DFT results

According to MS1, the NaLi2LaP2(10-10) surface (P-3m1, no. 164) (11.1 Å film) has a valence band maximum below the vacuum level of 4.02 eV.

According to PET-OMAD-S (machine-learned potential), Y8Al (I4/mmm, no. 139) has a Voigt–Reuss–Hill shear modulus of 25.07 GPa, a Young's modulus (Voigt–Reuss–Hill average) of 62.46 GPa, an elastic stiffness coefficient c11 of 75.31 GPa, an elastic stiffness coefficient c12 of 15.28 GPa, an elastic stiffness coefficient c13 of 30.78 GPa and an elastic stiffness coefficient c33 of 64.41 GPa.

According to r2SCAN, a Te-for-Hf substitution in OII-hafnium dioxide (1 in 8) has an energy of substitution of 8.97 eV.

According to v2-sregTM, LaFe (P6_3/mmc, no. 194) has a D(E) averaged from about 0.4 eV below to about 0.4 eV above EF of 1.017 states/eV per atom, a spin polarization around the Fermi energy of -6.87 % and a max. atomic spin moment ms of 1.263 μB.

At the HSE12s level, a sheet of Zr3TiS8 (R-3m) (3 layers) shows a computed smallest direct gap of 1.458 eV.

At the HSE06 level, Cd substituting for In (site 1 of 2) in Ti12In3Sn (Pmmm) (1 in 6) shows a D(E) averaged from about 0.4 eV below to about 0.4 eV above EF of 0.992 states/eV per atom.

According to LDA, a neutral Mg vacancy in MgY2O4 (Imma) (28-atom cell) has a total magnetic moment per cell of 2 μB and a max. atomic spin moment ms of 0.462 μB.

At the r2SCAN level, the (101) surface of V5W4Cr (P4/mmm) (11.8 Å film) shows a surface energy σ of 3.49 J m⁻².

According to r2SCAN, the neutral Se self-interstitial in MgAl2Se4 (I-4, no. 82) (56-atom cell) has a computed maximum gap around the Fermi energy of 2.736 eV and a computed gap between the highest occupied and lowest unoccupied levels of 2.736 eV.

According to MACE-MPA-0 (machine-learned potential), MnIr2Al4 (R-3m, no. 166) has an average volume per atom of 15.0 Å^3/atom.

According to PBEsol, GaIn3AlN5 (Imm2, no. 44) has an average volume per atom of 13.5 Å^3/atom.

According to PBEsol, a neutral Nd vacancy in NdNi2B2C (I4/mmm) (30-atom cell) has an average displacement of first-nearest-neighbor atoms away from the defect site of 0.034 Å and a maximum change in position of a host atom of 0.085 Å.

As measured, bulk Ta3Al (phase not stated) has a band gap of 0 eV (metallic, no gap). According to HISS+SOC, the (010) surface of Ta3Al (Cmcm) (4.7 Å film) has a computed bandgap energy of 0.00 eV.

According to rev-vdW-DF2, a slab cut parallel to the (010) plane of La3Bi7 (about 13 Å thick, with Sb for the outermost Bi) has a computed bandgap energy of 0.00 eV.

At the PET-MAD-S 1.6 (machine-learned potential) level, a neutral Hf vacancy defect (site 1 of 3) in Hf3Zr4CN6 (P1, no. 1) (28-atom cell, from the pure elements) shows an energy of formation of 2.43 eV.

According to HSE06, the Ti2CoIn(110) surface (C2/m, no. 12) (9.0 Å film) has a computed bandgap energy of 0.00 eV.

According to HSE06, a Li-for-Zn substitution in Nb2ZnAl3 (P6_3/mmc, no. 194) (1 in 6) has an energy of substitution of -0.05 eV.

At the PBEsol level, V2WFe4Ga (Pmmm, no. 47) shows a compression modulus of 245 GPa.

According to PBEsol, the VNbCSn(11-20) surface (P-6m2, no. 187) (6.3 Å film) has a surface energy σ of 2.26 J m⁻².

At the r2SCAN level, the (010) surface of Ba2N2At (C2/c) (8.8 Å film) shows a valence band maximum below the vacuum level of 2.27 eV.

At the MACE-MPA-0 (machine-learned potential) level, the neutral Ge self-interstitial in PdNi7Ge2Si6 (Pm, no. 6) (32-atom cell, from the pure elements) shows an energy of formation of 3.05 eV.

At the MS1 level, MoGeO4 (I4_1md, no. 109) shows a magnetic moment per atom of 0.33 μ_B/atom.

According to HSE06, Ga7SeN8 (Cm, no. 8) (far pair) has a shortest Se–Se distance of 4.279 Å.

According to PBEsol+DMFT, Mn substituting for Cr in RbMgCrF6 (P312) (1 in 6) has a largest long-lived d-shell local moment in the paramagnetic state of 3.918 μB and a maximum equal-time d-shell moment of 3.959 μB.